Simulation summary

According to r2SCAN, Cd2 Mg1 Yb1 in Fm-3m has an interband ε2 (3 eV) of 11 and an interband ε2 (5 eV) of 3.5.
According to r2SCAN, Co1 Hf1 Si1 in P4/nmm has an electrons per atom (filled shells, Hf 5d) of 3.2, a band centre from the Fermi level (filled shells, Hf 5d) of -2.45 eV, an electrons per atom (filled shells, Co 3d) of 8.0, a band centre from the Fermi level (filled shells, Co 3d) of -2.14 eV, an electrons per atom (filled shells, Si 3p) of 3.1 and a band centre from the Fermi level (filled shells, Si 3p) of -3.69 eV.
According to r2SCAN, Au3 Ba2 Cu1 in Fmmm (remark: metallic, and in good metals electrons carry most of the heat) has a bulk over shear modulus of 2.49, a longitudinal sound speed of 2.87 km/s, a transverse sound speed of 1.47 km/s, a mean sound speed of 1.65 km/s, a Debye temperature of 162 K and a minimum lattice thermal conductivity of 0.35 W/(m K).
According to r2SCAN, Ba3 Cr1 N4 in Pnma has a gap slope with pressure of -8.2 meV/GPa, a computed gap slope with log volume of 0.61 eV, a computed least direct gap slope with log volume of 0.61 eV and a hydrostatic bulk modulus of 75.0 GPa.
At the r2SCAN level, Ba1 In3 Rh1 in Pnma shows a mean Bader basin volume (Ba) of 28.6 Å³, a mean Bader basin volume (Rh) of 23.1 Å³ and a mean Bader basin volume (In) of 25.9 Å³.
At the r2SCAN level, Fe1 Mn2 Ni9 in P4/mmm shows a site moments (Mn) of 3.55 μB and a site moments (Fe) of 3.16 μB.
At the r2SCAN level, Ba2 O6 Re1 Sr1 in R-3 shows a mean Bader basin volume (Ba) of 23.8 Å³, a mean Bader basin volume (Sr) of 15.3 Å³, a mean Bader basin volume (Re) of 9.2 Å³ and a mean Bader basin volume (O) of 14.1 Å³.
According to r²SCAN+rVV10, C14H16CuF6N8O6S2 in P-1 has a computed least direct gap of 2.35 eV.
According to r²SCAN+rVV10 shifted to the HSE06 gap, Cd1 Rb2 Se4 Sn1 in I-42m has a computed onset above band gap of 0.03 eV, an onset of direct absorption at 10 per μm of 3.23 eV, a direct absorption at 589 nm of 0.00 per μm and an efficiency of an ideal solar cell 0.5 μm thick by direct absorption of 7.9 %.
At the r2SCAN level, Ca3 Hf2 N6 Np1 in C2/m shows a states at the Fermi level of 0.087 per eV per atom.
According to r2SCAN, Fe1 Ga1 Mn1 Rh1 in P-4m2 has a states at the Fermi level per eV per atom of its element (Mn 3d) of 0.27, a states at the Fermi level per eV per atom of its element (Fe 3d) of 1.17, a states at the Fermi level per eV per atom of its element (Rh 4d) of 0.43, a states at the Fermi level per eV per atom of its element (Ga 4s) of 0.011 and a states at the Fermi level per eV per atom of its element (Ga 4p) of 0.20.
At the r2SCAN level, B1 Co1 Mn1 in Pmma shows a net magnetic moment of 1.3 μB per atom.
According to r2SCAN, La6CrO12 in R-3 has a mean Bader basin volume (La) of 18.9 Å³, a mean Bader basin volume (Cr) of 6.3 Å³ and a mean Bader basin volume (O) of 14.8 Å³.
At the r²SCAN+rVV10 level, Br6 Li2 Sb1 in Pnnm shows a net magnetic moment of 0.0 μB per atom.
According to r2SCAN, As2 Mn1 Ti6 in P-62m has a width of hyperbolic range of 0.00 eV and a mean interband ε2 from 800 to 2500 nm of 44.
At the r2SCAN level, Co1 Nb1 in Cmcm shows an interband ε2 (0.5 eV) of 69, an interband ε2 (0.75 eV) of 47, an interband ε2 (1 eV) of 57, an interband ε2 (1.25 eV) of 44, an interband ε2 (1.5 eV) of 36 and an interband ε2 (2 eV) of 32.